1. (010)-oriented IrWO4 surface (Cmmm), 10.0 Å thick layer: SevenNet-l3i5 (machine-learned potential) surface energy σ 0.85 J m⁻²
2. CoAl2 (P-3m1), (11-20) surface, 5.5 Å film: MACE-MPA-0 (machine-learned potential) surface energy σ 1.54 J m⁻²
3. (010)-oriented NiPtCo surface (Imm2), 9.1 Å thick layer: vdW-DF-cx (remark: doubtful: it includes the strain energy of another functional's geometry) surface energy σ 2.90 J m⁻²
4. (100)-oriented ThCr2Si2-type Co2ScSi2 surface, 5.6 Å thick layer: DFT-LDA (remark: doubtful: it includes the strain energy of another functional's geometry) surface energy σ 2.67 J m⁻²